Computed values

Calculations on Co3SiGe2 (P-3m1) with MS2 (remark: doubtful: it includes the strain energy of another functional's geometry) yield an enthalpy of formation of -0.2 eV/atom.
With GGA-PBEsol, we obtain for ZrIrCuGa (F-43m) a density of states within about 0.4 eV of the Fermi energy of 0.613 states/eV per atom.
Calculations on the MgCd2Hg2Te5 (11-20) surface (R3m, no. 160) (4.6 Å film) with HSE yield an avg. NN distance r_NN of 2.747 angstrom, a film thickness (nucleus to nucleus) of 2.826 angstrom and a shortest interatomic distance d_min of 2.720 angstrom.
With r²SCAN, we obtain for Cu2GeTe3 (Cm, no. 8) a density of states within about 0.4 eV of the Fermi energy of 0.199 states/eV per atom, an arithmetic mean of the Voigt and Reuss shear moduli of 25.20 GPa, a VRH Young's modulus of 65.64 GPa, a ν_H of 0.302, an aggregate compressional wave velocity V_P of 3.847 km/s and a polycrystalline transverse sound velocity of 2.047 km/s.